Calculated properties

HSE06+D3 run on orthorhombic CH3SiNO (space group Pnma), +2% biaxial strain in the (001) plane finished: distance from N to its farthest first-shell neighbor = 1.192 Å, strain along the (001) plane normal = -2.677 %
HSE06 run on monoclinic Mg2TaN3 (space group C2/c), +1.5% uniaxial strain along [010] finished: distance from N to its farthest first-shell neighbor = 2.224 Å, mean transverse strain ε_trans = -0.507 %
rVV10 run on triclinic C8H9NSe (space group P-1) finished: distance from N to its farthest first-shell neighbor = 1.041 Å
HSE06+D3 run on triclinic C16H8N2 (space group P-1), at 2 GPa finished: distance from N to its farthest first-shell neighbor = 1.156 Å, volumetric change = -11.78 %
HSE06+D3 run on triclinic C14H14N4O6 (space group P-1), at 0.5 GPa finished: distance from N to its farthest first-shell neighbor = 1.112 Å, volumetric change = -2.678 %
r²SCAN+D3(BJ) run on C2H9N4O4As (space group Cc) finished: distance from N to its farthest first-shell neighbor = 1.037 Å
r²SCAN run on triclinic In3Ga3N3PAs2 (space group P1) finished: distance from N to its farthest first-shell neighbor = 2.399 Å
HSE06 run on monoclinic La4N2O3 (space group C2/m), +1.6% biaxial strain in the (001) plane finished: distance from N to its farthest first-shell neighbor = 2.369 Å, strain along the (001) plane normal = -1.547 %
r²SCAN+D3(BJ) run on triclinic C10H6Cl2N2S2 (space group P-1), at 2 GPa finished: distance from N to its farthest first-shell neighbor = 1.373 Å, volumetric change = -10.33 %
HSE06+D3 run on monoclinic C4H4N8O2 (space group P2_1/c), +1.2% uniaxial strain along [001] finished: distance from N to its farthest first-shell neighbor = 1.407 Å, mean transverse strain ε_trans = -0.553 %
r²SCAN+D3(BJ) run on C4N5S3 (space group P-1), at 2 GPa finished: distance from N to its farthest first-shell neighbor = 1.623 Å, volumetric change = -8.577 %
HSE06+D3 run on monoclinic CH8AsN3O4 (space group P2_1/c), at 2 GPa finished: distance from N to its farthest first-shell neighbor = 1.016 Å, volumetric change = -7.975 %
r²SCAN run on monoclinic SrCaN4 (space group C2), at 6 GPa finished: distance from N to its farthest first-shell neighbor = 1.234 Å, volumetric change = -6.848 %
r²SCAN run on orthorhombic NbVN2 (space group Pmm2), +0.5% uniaxial strain along [010] finished: distance from N to its farthest first-shell neighbor = 2.181 Å, mean transverse strain ε_trans = -0.091 %
HSE06 run on SbNO (space group I212121), -1.5% uniaxial strain along [001] finished: distance from N to its farthest first-shell neighbor = 1.917 Å, mean transverse strain ε_trans = 0.547 %
r²SCAN+D3(BJ) run on paraelectric thiourea (thiocarbamide), at 1.5 GPa finished: distance from N to its farthest first-shell neighbor = 1.019 Å, volumetric change = -8.899 %
rVV10 run on C24H10F24N10Rh2 (space group P-1) finished: distance from N to its farthest first-shell neighbor = 1.359 Å
r²SCAN+D3(BJ) run on monoclinic C6H8N2O3 (space group C2/c), at 3 GPa finished: distance from N to its farthest first-shell neighbor = 1.338 Å, volumetric change = -12.24 %
r²SCAN run on orthorhombic Hf4N (space group Cmce), at 7.5 GPa finished: distance from N to its farthest first-shell neighbor = 2.204 Å, volumetric change = -4.705 %